Computed values

When gaseous NbFCl (name: chlorofluoroniobium) is calculated with binary-encounter-Bethe (BEB) theory on G0W0 levels//ωB97X-D3(BJ) (remark: not checked against measurements), the σ_ion (total, electron impact, 10 eV) is 0.346 Å², the σ_ion (total, electron impact, 12 eV) is 0.850 Å², the σ_ion (total, electron impact, 15 eV) is 2.18 Å², the σ_ion (total, electron impact, 20 eV) is 4.44 Å², the σ_ion (total, electron impact, 30 eV) is 7.25 Å² and the σ_ion (total, electron impact, 50 eV) is 9.39 Å².

We ran r2SCAN+rVV10 on the etch step (*C)3Si• + NF3(g) → (*C)3SiF + NF2(g) (the dangling bond taking F from NF3) on 4H-SiC(0001) with a monolayer of H (one on each outermost Si atom) (0.98 nm² slab model) (remark: not checked against measurements; on the hexagonally stacked one of this polytype's two terraces) and found that its adsorption energy of the pre-reaction complex (negative if exothermic) is -0.15 eV, its energy of the separated products relative to the separated reactants is -4.07 eV, its energy change on forming the adsorbed products from the separated reactants is -4.20 eV and its desorption energy E_des of the volatile product is 0.12 eV.

We ran HSE06 ΔSCF on r2SCAN geometries on the Mg_Hf–S_O center in monoclinic HfO2 (#14) (charge -2, on the O site with 3 Hf at 2.04 to 2.14 Å, atom: Hf with 6 O at 2.04 to 2.27 Å and 1 S at 2.49 Å, 2.5 Å from the defect) (remark: such values missed their lab check, which had only other elements; the frozen core may make Hf's shifts 10 to 20% too large) and found that its ΔBE(Hf 4f) vs. defect-free bulk is -0.66 eV.

We ran HSE06-D3(BJ) on r2SCAN+rVV10 geometries on a bilayer of H-MoSTe (S-Mo-Te from the bottom) on H-MoSTe (Te-Mo-S from the bottom) midway between AbA BcB and AbA CaC stacking (anion positions in capital letters, lowest atomic plane first) (remark: not checked against measurements; sensitive to the layer spacing, which this method didn't relax) and found that its stacking energy relative to AbA BcB is 29.03 meV per unit cell.

When the second transition state in the aqueous cleavage of the Ge-O bond of Ge(OH)F2-OSiH3 (a cluster model of SiGe's oxide) by H2O2 (keeping its O-O bond) (3 further explicit waters, etchant at 1 mol/L, associative path; at this point: H transfer) is calculated with B3LYP-D4/C-PCM, the Ge–O distance to the leaving group is 1.788 Å and the imaginary-mode frequency νi (magnitude) is 275 cm⁻¹.

We ran r2SCAN + T-matrix and Boltzmann transport on Mo_Ga in monoclinic Ga2O3 (tetrahedral Ga site, charge state +1, 2 unpaired electrons, free-carrier scattering excluded, 1×10²⁰ cm⁻³ defects) (remark: this method missed its lab check on dopants that give free carriers; leaves out scattering by the defect's spin or reorientation) and found that its average phonon-defect relaxation rate 1/τ at 1.5 THz, mass mismatch only is 0.066 ns⁻¹, its average phonon-defect relaxation rate 1/τ at 2 THz, mass mismatch only is 0.29 ns⁻¹, its average phonon-defect relaxation rate 1/τ at 3 THz, mass mismatch only is 2.6 ns⁻¹, its average phonon-defect relaxation rate 1/τ at 4 THz, mass mismatch only is 11 ns⁻¹ and its average phonon-defect relaxation rate 1/τ at 6 THz, mass mismatch only is 8.9 ns⁻¹.

When in-plane diffusion of N in the Σ3 (111)/[1-10] symmetric tilt GB of BCC W is calculated with RPBE (remark: the same calculation in r2SCAN missed its lab check), the energy penalty for substitutional occupancy by N relative to its most stable state there is 1.71 eV and the E(N_i) − E(most stable N state there) is 0.00 eV.

We ran HSE06 on an N dangling bond (backed by two Si) with Se in place of the N near the interface of Si3N4 on the polar faces of GaN (interface 2, GaN (000-1) (N face)/amorphous Si3N4, d = 2.5 Å into the Si3N4) (remark: one site in one model) and found that its spin-only total magnetic moment of the supercell, charge state +1 is 1 μ_B, its shortest bond length of the Se atom, to Si, charge state +1 is 2.213 Å, its q_IAO(Se), charge state +1 is -0.19 e and its maximum Hirshfeld spin moment on a single atom (Se), charge state +1 is 0.57 μ_B.

We ran r2SCAN+rVV10 on held-flat layered hexagonal Al0.75Sc0.25N with As on the anion site at 2.08% occupancy (σ = 0, single SQS configuration, Al36Sc12N47As) (remark: not checked against measurements) and found that its unit-cell edge length a is 3.404 Å and its unit-cell edge c is 4.315 Å.

When Ti on Ta's site in amorphous Ta50N32O18 (mean over sites) is calculated with RPBE on r2SCAN geometries (remark: not checked against measurements; a learned potential made the glass; sites were chosen for an easy hop of the host's atom), the E_bind to an adjacent Ta vacancy (> 0 for attraction) is -0.08 eV and the ΔQ relative to Ta self-diffusion (ΔEm − Eb, vacancy mechanism, Eb > 0 for attraction) is -0.32 eV.

When diffusion of the interstitial N along the (114)[1-10] symmetric tilt grain boundary in C11b MoSi2 is calculated with RPBE (remark: not checked against measurements), the point-defect segregation energy from bulk MoSi2 (negative if exothermic) is -2.24 eV.

We ran ωB97X-D3(BJ) on the W(NH2)2Cl4 + NH3 → W(NH2)3Cl3 + HCl TS (protolysis, gas phase) (singlet PES, step 2/2) and found that its r_H–Cl (bond formed during the reaction) is 1.45 Å and its Mayer bond order of the new H–Cl bond made by the reaction is 0.69.